Simulation summary

perovskite SrTiO3, (001) film at 0% biaxial strain, space group Cc, pseudocubic axes a ≤ b
functional: r2SCAN+rVV10
remark: this method missed its lab check; functionals disagree on how polar it is; the cell is polar, so this may be a frozen ferroelectric's response; its symmetry isn't settled; r2SCAN+rVV10 missed a lab check of how strain shifts anatase's soft mode; omits the quantum motion that keeps real SrTiO3 non-polar
soft-mode dielectric strength normalised to the sum over all polar phonons (E ∥ a): 0.19
fraction of the b-axis ionic permittivity due to the soft mode: 0.19